DFT results

HSE06 gives a neutral Si monovacancy (site 4 of 4) in TiNi₃Si₄ (Pm, no. 6) (supercell size: 32 atoms) a density of states within about 0.4 eV of the Fermi energy of 0.340 states/eV per atom.
GGA-PBEsol gives Ag substituting for Ti in Ti2In5 (P4/mbm) (1 in 8) a substitution energy of 1.22 eV.
r²SCAN+SOC predicts that Ir substituting for Rh (next to 1 Mn, 5 Rh and 8 Ti) in Ti4MnRh3 (P4/mmm) (1 in 12) (remark: doubtful: the cells may differ in a second way, such as a distortion that only some of them made, so their differences needn't come from the stated change) has a density of states within about 0.4 eV of the Fermi energy of 0.735 states/eV per atom.
DD-r²SCANH gives MgZn2Te3 (Cmc21) a calculated largest gap near EF of 2.691 eV and a calculated E_LUMO − E_HOMO of 2.691 eV.
r²SCAN predicts that ZrTiN (Pmmn, no. 59) has a V/N of 14.5 Å³ per atom.
GGA-PBEsol predicts that a (10-10)-oriented LiIO₃ surface (P6₃, no. 173) (slab thickness = 18.7 Å) has a γ_surf of 0.47 J/m^2.
HSE06 predicts that AgZn₂AlSe₄ (Pm, no. 6) has a lattice constant a of 6.769 Å, a unit-cell parameter b of 4.007 Å, a unit-cell edge length c of 7.139 Å, a mass density of 4.987 g/cm³, a mean nearest-neighbour distance of 2.425 Å and a mean interatomic distance between silver and its 4 nearest neighbouring atoms of 2.608 Å.
GGA-PBEsol predicts that a (110)-oriented In₂SnBr₂I₂ surface (C2/m, no. 12) (slab thickness = 12.4 Å) has an electron affinity χ of 3.97 eV.